DFT results

1. bare AlN(10-10) surface, surface Al atom (bonded to 3 N, and to I of the adsorbate; level with the adsorbate-free surface's top heavy atom) beside reacted SiH2I2 (split into H2ISi (on Al and N) and I (on Al)), areal coverage of 1.08 per square nanometer: PBEsol ΔSCF on r2SCAN+rVV10 geometries (remark: its lab check passed, but had no case like this; its calibration, in a metal, may not carry over; other products may be lower) core-level Al 2p3/2 binding energy (from the vacuum level of the adsorbate-free surface, calibrated to one measured line) 78.60 eV
2. hydroxylated α-Al2O3(1-102), with 4.1 terminal OH and 4.1 bridging OH per nm², surface Al atom (bonded to 5 O, and to S of the adsorbate; 1.6 Å below the adsorbate-free surface's top heavy atom) beside reacted H2S (split into SH (on Al) and H (on O)), coverage 0.82 per nm²: r2SCAN ΔSCF on r2SCAN+rVV10 geometries (remark: its lab check passed, but had no case like this; its calibration, in a metal, may not carry over; other products may be lower) core-level Al 2p3/2 binding energy (from the vacuum level of the adsorbate-free surface, calibrated to one measured line) 79.18 eV